Computed values

trigonal H₄Mg₃O₅ (P3̄m1) was studied in PBE+D3(BJ), where its calculated energy gap equals 4.09 eV.

A free-standing 2D crystal of GeTe was studied in PBE+SOC, where its calculated energy gap equals 0.59 eV.

Within DFT (LDA), In3Ga2Sb5 (R3m) (-3% biaxial strain in the (0001) plane) is found to have a calculated energy gap of 0.00 eV.

Within DFT (LDA), rhombohedral ordered Ge₀.₅Si₀.₅N (R3m) (-1% isotropic strain within the (0001) plane) is found to have a calculated energy gap of 1.70 eV.

Within HSE06@PBE, orthorhombic BaCl₂ (Pnma) (-1.2% isotropic strain within the (001) plane) is found to have a calculated energy gap of 6.23 eV.

Within rSCAN, WMo2Si6 (C222) (-0.75% biaxial strain in the (010) plane) is found to have a calculated energy gap of 0.00 eV.

Y2ZrSiO7 (Cm) was studied in r2SCAN+rVV10, where its calculated energy gap equals 5.11 eV.

Within DFT (r2SCAN), tetragonal H₂LiZn (P4/mmm) (constrained to the AgZnH₂ lattice) is found to have a calculated energy gap of 0.00 eV.

Within hybrid DFT (HSE06), hexagonal B₂NP (P6̄m2) is found to have a calculated energy gap of 0.76 eV.

Ti2CN (P4/mmm) (+1% biaxial strain in the (001) plane) was studied in DFT-PBE, where its calculated energy gap equals 0.00 eV.

A free-standing 2D crystal of Ga₂Hg₂SSe₃ was studied in DFT (r2SCAN), where its calculated energy gap equals 0.00 eV.

tetragonal InPdSn₄Y₂ (P4/mmm) was studied in DFT (r2SCAN), where its calculated energy gap equals 0.00 eV.

tetragonal CsO₂ (+2% isotropic strain within the (001) plane) was studied in SCAN, where its calculated energy gap equals 0.00 eV.

TaTi3Si4 (Pmmm) was studied in PBE+SOC, where its calculated energy gap equals 0.00 eV.

Within PBE+D3(BJ), NaGe2 (P-3m1) is found to have a calculated energy gap of 0.00 eV.

tetragonal Fe₂MnPt₉ (P4/mmm) (constrained to the MnFe₂Ni₉ lattice) was studied in DFT-PBE, where its calculated energy gap equals 0.00 eV.